HBr adsorbed on hydroxylated monoclinic HfO2(-111), with 2.3 terminal OH and 2.3 bridging OH per nm², coverage 0.76 per nm², reacted: split into Br (on Hf) and H (on O), 1 Br-H bond opened
functional: r²SCAN+rVV10
remark: not checked against measurements; other products may be lower
E$_{ads}$ for reactive adsorption from the gas phase (negative if exothermic): -1.86 eV

H$_2$O$_2$ on an otherwise clean Co(0001) surface, coverage 1.19 per nm², reacted: split into 2 × OH (on Co), 1 O-O bond opened
functional: rev-vdW-DF2
remark: the same calculation in r2SCAN+rVV10 missed its lab check; other products may be lower
E$_{ads}$ for reactive adsorption from the gas phase (negative if exothermic): -4.42 eV

SiF$_4$ on an otherwise clean W(110) surface, coverage 0.88 per nm², reacted: split into SiF3 (on W) and F (on W), 1 Si-F bond opened
functional: rev-vdW-DF2
remark: the same calculation in r2SCAN+rVV10 missed its lab check; other products may be lower
E$_{ads}$ for reactive adsorption from the gas phase (negative if exothermic): -1.05 eV

acetic acid adsorbed on bare NiSi(010), in the setting Pnma, whose b is the shortest axis, coverage 0.89 per nm², reacted: split into C2H3O (on Ni and Si) and OH (on Si), 1 C-O bond opened
functional: vdW-DF2
remark: not checked against measurements; the thin slab distorts; the surface is metastable, as it has a lower form; other products may be lower
E$_{ads}$ for reactive adsorption from the gas phase (negative if exothermic): -2.12 eV

GaMe3 adsorbed on hydroxylated bixbyite In2O3(111), with 3.4 bridging OH per nm², coverage 0.56 per nm², reacted: split into GaC2H6 (on O) and CH3 (on O), 1 Ga-C bond opened
functional: rev-vdW-DF2//r²SCAN+rVV10
remark: not checked against measurements; electrons probably enter the slab's conduction band, so it's sensitive to the cell and method; other products may be lower
E$_{ads}$ for reactive adsorption from the gas phase (negative if exothermic): -1.94 eV

adsorbed SO$_2$ on amorphous SiO$_2$ at an OH coverage of 4.1 groups per nm², coverage 0.69 per nm², reacted: 1 of its O on 1 Si, its S on 1 O, inserted into a surface bond, and in the surface 1 Si-O bond opened
functional: RPBE-D3//r²SCAN+rVV10
remark: the same calculation in r2SCAN+rVV10 missed its lab check; one small patch, and a learned potential made the glass; the surface is metastable, as it has a lower form; other products may be lower
E$_{ads}$ for reactive adsorption from the gas phase (negative if exothermic): -0.53 eV

Si$_2$H$_6$ on a (2×2)-O overlayer at fcc hollows on Ir(111), θ_O = 1/4 ML, coverage 0.98 per nm², reacted: split into SiOH (with O from the surface, on Ir), 4 × H (on Ir) and SiH (on Ir and O), 4 Si-H and 1 Si-Si bonds opened
functional: RPBE
remark: not checked against measurements
E$_{ads}$ for reactive adsorption from the gas phase (negative if exothermic): -5.30 eV

RuCp2 adsorbed on bare Ti(0001), coverage 0.84 per nm², reacted: split into RuC10H8 (on Ti) and 2 × H (on Ti), 1 Ru-C and 2 C-H bonds opened
functional: vdW-DF2
remark: the same calculation in r2SCAN+rVV10 missed its lab check; other products may be lower
E$_{ads}$ for reactive adsorption from the gas phase (negative if exothermic): -4.21 eV